Calculated properties

Calculations on a surface Mo atom (bonded to 10 Mo, and to N of the adsorbate; 0.1 Å above the adsorbate-free surface's top heavy atom) beside intact adsorbed tBuNH2 on bare Mo(110) (coverage 0.89 per nm²) with RPBE ΔSCF on r2SCAN+rVV10 geometries (remark: its lab check passed, but had no case like this) yield a binding energy of the Mo 3d5/2 photoemission line (zero at the Fermi level, calibrated using one measured line) of 227.80 eV and a Mo 3d5/2 chemical shift referenced to the substrate's own Mo 3d5/2 line of -0.09 eV.